DFT results

mBEEF predicts that 2H-SiC [P63mc] (-4.5% uniaxial strain along [0001], other dimensions held) has a ΔE vs. the undeformed cell of 39.72 meV atom⁻¹ and a uniaxial normal stress (compression negative) of -27.99 GPa. r2SCAN gives Cd2CuMgSe4 [No. 121] a formation enthalpy of -0.72 eV per atom. PBEsol predicts that Pb4CdSTe4 [R3m] (+3.6% shear strain between [11-20] and [1-100]) (remark: without LO-TO splitting) has a highest optical phonon frequency at Γ of 190 cm^-1. r2SCAN+SOC predicts that Ru3Ti2Sb2 [No. 160] has an average electron effective mass of 0.69 m_0. r2SCAN predicts that ZnSr2O2Br2 [No. 12] ((100) in-plane biaxial strain of +1%) has a lattice constant a of 11.45 Å, a unit cell dimension b of 4.056 Å, a lattice constant c of 7.942 Å, a calculated density of 4.609 g cm⁻³, an average nearest-neighbour interatomic distance of 2.374 Å and a minimum distance from O to its nearest neighbors of 1.789 Å. r2SCAN gives Y2CoPtB [P4/mmm] (-1.5% biaxial strain in the (110) plane) a strain component in the direction normal to (110) of 1.371 %. r2SCAN predicts that Zn5HgSe6 [No. 21] has a reciprocal of the direction-averaged inverse hole effective mass of 0.289 m_0. PBEsol gives Rh3ScB2 [No. 191] (remark: without LO-TO splitting) a highest optical phonon frequency at Γ of 655 cm^-1. PBEsol gives AgFrF5 [No. 12] an atomic volume of 18.6 A^3/atom. HSE06 predicts that β-Si3N4 [No. 176] ((0001) biaxial strain, ε_∥ = +1.5%, ε_⊥ = 0) has a computed energy band gap of 5.88 eV. When unstrained Si3N4 (amorphous) is measured, the band gap is 5.0 eV (stoichiometric). r2SCAN predicts that YCoSi [P4/nmm] has a mean density of states in a window of roughly ±0.2 eV centred on E_F of 0.510 states/eV per atom, a spin polarization around the Fermi energy of 15.54 % and a highest spin magnetic moment among all atomic sites of 0.099 μ_B. LDA predicts that ZrTeHI [No. 160] has an average electron effective mass of 0.61 m_0. WC predicts that ScIn [No. 123] has a mean density of states in a window of roughly ±0.2 eV centred on E_F of 1.006 states/eV per atom, a free-carrier plasma energy averaged over all directions of 3.829 eV, a bare in-plane plasma frequency ω_p,ab of 3.827 eV, a c-axis Drude plasma frequency of 3.832 eV, a direction-averaged ρλ of 14.31 10⁻¹⁶ Ω m² and a resistivity–mean free path product in the basal plane of 14.68 10⁻¹⁶ Ω m². HISS gives SnPt [No. 198] a mean density of states in a window of roughly ±0.4 eV centred on E_F of 0.281 states/eV per atom. PBEsol gives AuAs [No. 74] a wavenumber of the lowest-lying optical phonon at the Brillouin zone centre (negative if imaginary) of 47.53 cm^-1. SG4 predicts that ZnInZr2 [No. 123] has a formation enthalpy of -0.33 eV per atom. PBEsol predicts that PdNiRh4La2B2 [No. 139] (uniaxial [001] strain of +1.5%) (remark: without LO-TO splitting) has a highest optical phonon frequency at Γ of 616 cm^-1. LDA gives Y2S2Se [Immm] (+4.5% shear strain between [010] and [100]) a computed energy band gap of 1.59 eV. PET-OMAD-S (machine-learned potential) predicts that WTa2B6 [No. 166] has a formation enthalpy of -0.52 eV per atom. r2SCAN gives LaAl [Pm-3m] an atomic volume of 27.6 A^3/atom. PBEsol predicts that TaW2Ga [P4/mmm] has a Debye temperature from elastic wave velocities of 331.0 K. PET-OMAD-S (machine-learned potential) gives Hg5S4Se [I4/mmm] a wavenumber of the lowest-lying optical phonon at the Brillouin zone centre (negative if imaginary) of 27.08 cm^-1. PBEsol predicts that AgNaF6 [No. 148] has an atomic volume of 14.6 A^3/atom. ωB97X predicts that SnPb2MgS4 [No. 10] has a computed energy band gap of 4.22 eV. HSE06+D3 gives NOClF4 [I4cm] (at 3 GPa) a computed energy band gap of 3.90 eV. r2SCAN+SOC gives LuScAu2O6 [P2/m] (+4.5% biaxial strain in the (100) plane, other dimensions held) a ΔE vs. the undeformed cell of 62.77 meV atom⁻¹ and an avg. in-plane stress (+ = tension) of 15.07 GPa. PBEsol gives BaAs2 [C2/c] a Voigt–Reuss–Hill shear modulus of 19.80 GPa, a Hill-averaged Young's modulus of 52.13 GPa, a VRH Poisson's ratio of 0.317, a v_L (polycrystal) of 3.574 km/s, a transverse elastic wave velocity in the polycrystal of 1.851 km/s and a Debye temperature from elastic wave velocities of 204.3 K. PBEsol predicts that Al2Ga2N3P [No. 156] has a wavenumber of the lowest-lying optical phonon at the Brillouin zone centre (negative if imaginary) of 70.69 cm^-1. rev-vdW-DF2 predicts that B3N2P [P3m1] (remark: doubtful: the gap is so narrow that the bands may be crossed or inverted) has a computed direct gap E_g,dir of 1.964 eV. PBEsol gives LuScTe [P4/nmm] a formation enthalpy of -0.83 eV per atom. PBEsol gives V2HfBaO8 [No. 164] a wavenumber of the lowest-lying optical phonon at the Brillouin zone centre (negative if imaginary) of -25.69 cm^-1, a mean electronic dielectric constant ε_∞ of 3.933, a polarization-averaged long-wavelength refractive index of 1.983 and a n_e − n_o of -0.091. r2SCAN predicts that SnZrScN [No. 164] has a mean density of states in a window of roughly ±0.2 eV centred on E_F of 0.329 states/eV per atom.